DFT results

crystal  symmetry  theory  remark  result
ordered Ba1.5Sr0.5MgTeO6  R3m  r2SCAN  without LO-TO splitting  top zone-centre optical mode 746 cm^-1
antifluorite Mg2C  -  r2SCAN  -  phonon cut-off frequency ν_max 580 cm^-1; highest long-wavelength LO phonon frequency ω_LO 580 cm^-1; mean phonon frequency 344 cm^-1; first-moment Debye temperature 660 K; width of the largest phonon bandgap 0 cm^-1; energy of zero-point lattice vibrations 64.0 meV per atom